DFT results

transition-state theory on RPBE//r²SCAN+rVV10 run on otherwise clean silicon (001) surface with (2×1) terraces separated by rebonded SB steps, reaction CH3* + H* → CH4(g) (recombinative desorption) at the two atoms of the upper terrace's last dimer (Ge-CH3 and Ge-H), 4.73 nm² simulation cell (remark: r2SCAN+rVV10 missed its lab check on barriers; a higher saddle may lie on the way; other bonds change too; the steps were kept buckled, though a level form with spins is lower in some methods; the surface rearranged as it relaxed) finished: common logarithm of the reaction rate constant over the barrier (s⁻¹) at T = 400 °C = -1.0, common logarithm of the reaction rate constant over the barrier (s⁻¹) at T = 600 °C = 2.4, common logarithm of the reaction rate constant over the barrier (s⁻¹) at T = 800 °C = 4.5, common logarithm of the reaction rate constant over the barrier (s⁻¹) at T = 1000 °C = 5.9
ωB97X-D3(BJ) run on gaseous RhOCl, name: chlorooxorhodium finished: stockholder (Hirshfeld) charge on Rh = 0.53 e, stockholder (Hirshfeld) charge on O = -0.25 e, stockholder (Hirshfeld) charge on Cl = -0.27 e, integrated spin density on the Rh atom (Hirshfeld partitioning) = 1.29, integrated spin density on the O atom (Hirshfeld partitioning) = 0.66, integrated spin density on the Cl atom (Hirshfeld partitioning) = 0.06
DD-r²SCAN run on monoclinic HfO2, Cu_i–C_O center, ground-state configuration in each charge state (remark: not checked against measurements) finished: relaxation volume in charge state 0 = 11.7 Å^3
B2GP-PLYP-D3(BJ)//ωB97X-D3(BJ) run on the gas-phase dissociative ionization e⁻ + ZnEtF → ZnF + C2H5⁺ + 2 e⁻ (remark: not checked against measurements) finished: thermodynamic threshold energy at 0 K = 11.03 eV